rev-vdW-DF2 predicts that the band of the scissor of CH2 bonded to two C (one mode per cell) at the reacting site after the step O-H* + SiMe3(NC4H8) → O-SiMe2(NC4H8)* + CH4 on low-cristobalite SiO2(101) (single-silanol coverage: 4.9 nm⁻²) (1.6 nm² cell) (remark: not checked against measurements; the product may have lower forms) has an out-of-plane IR intensity per cell of 0.3 km/mol.